Calculated properties

Al3PSb2 (space group P3m1, no. 156) / LDA / calculated direct gap E_g,dir 0.392 eV
Ba2CaO3 (space group Immm, no. 71), on the lattice of Ba2SrO3 / WC / calculated direct gap E_g,dir 2.108 eV
antifluorite Rb2Te (space group Fm-3m) / AM05 / calculated direct gap E_g,dir 2.200 eV
ordered MgS0.5Te0.5 (space group I-42d, no. 122), at 1 GPa / evGW0@r²SCAN / calculated direct gap E_g,dir 4.247 eV